(100)-oriented HfMn₂P₂ surface (I4/mmm), 7.6 Å slab
functional: r2SCAN meta-GGA
remark: doubtful
electron work function: 4.4 eV

(010)-oriented Y₂RhSn surface (P2₁/m), 5.8 Å slab
functional: HSE06 hybrid DFT
electron work function: 3.3 eV

(100)-oriented Nb₆VPt surface (I4/mmm), 6.8 Å slab
functional: r²SCAN+SOC
electron work function: 4.4 eV

(001)-oriented V₂Al₃ surface (P4₁32), 8.3 Å slab
functional: r2SCAN meta-GGA
electron work function: 4.3 eV

Y3Rh2Ag (P4/mmm), (110) surface, 9.6 Å film
functional: DFT (PBEsol)
electron work function: 3.5 eV

(101̄0)-oriented Mg₃Pd₄Al₂ surface (P3̄m1), 11.3 Å slab
functional: DFT (PBEsol)
electron work function: 3.9 eV

Ta5W (P4/mmm), (101) surface, 12.4 Å film
functional: r2SCAN meta-GGA
electron work function: 3.8 eV

(010)-oriented TaNbWSi₆ surface (Fmm2), 8.0 Å slab
functional: DFT (PBEsol)
electron work function: 4.3 eV

SrNi4P2 (P42/mnm), (001) surface, 8.7 Å film
functional: r2SCAN meta-GGA
electron work function: 3.5 eV

Cu3Si (P63/mmc), (0001) surface, 6.1 Å film
functional: r2SCAN meta-GGA
remark: doubtful
electron work function: 4.9 eV

Ba2Cu6P3 (P-62m), (10-10) surface, 13.3 Å film
functional: HSE06 hybrid DFT
remark: doubtful
electron work function: 2.4 eV

(110)-oriented LaYPdCu surface (F4̄3m), 7.5 Å slab
functional: r²SCAN+SOC
electron work function: 3.0 eV